Within r2SCAN+U+rVV10, CrCuF8 in I4/m is found to have a K0 of 22 GPa.
Within r²SCAN, TaTiLaN4 in Pbca is found to have a ρ_calc of 8.04 g/cm^3 and a cohesive energy Ec of 6.64 eV/atom.